DFT-PBE predicts that Li₂SeO [P6₃mc] has a density of states N(E) averaged over approximately EF ± 0.2 eV of 0.180 states/eV per atom.